{"compound": "O vacancy with added NH near the interface of SiO2 on the polar faces of GaN", "system": "amorphous SiO2 on GaN(0001) (Ga face), interface no. 1, 0.7 Å from the interface into the SiO2", "method": "HISS", "remark": "one site in one model; shallow levels aren't counted", "charge state with minimum formation energy at the GaN VBM [e]": 2, "equilibrium charge state with EF at the conduction band edge of GaN [e]": 0.00}
{"compound": "interstitial H near the Si3N4/GaN(1-100) interface", "system": "0.0 Å into the GaN layer from interface 2, coordination 1 N (q = +1) and 1 Si (q = -1)", "method": "HISS", "remark": "one site in one model; shallow levels aren't counted; its depth differs with its charge", "charge state with minimum formation energy at the GaN VBM [e]": 1, "equilibrium charge state with EF at the conduction band edge of GaN [e]": -1}
{"compound": "Ga vacancy near the HfO2/GaN(0001) interface", "system": "6.1 Å inside GaN from its Ga-polar (0001) interface with HfO2 (interface 1), bonded to 4 N", "method": "HISS", "remark": "one site in one model; shallow levels aren't counted; the defect moves or rebonds away from this site; a broken-symmetry spin state", "charge state with minimum formation energy at the GaN VBM [e]": 4, "equilibrium charge state with EF at the conduction band edge of GaN [e]": -3}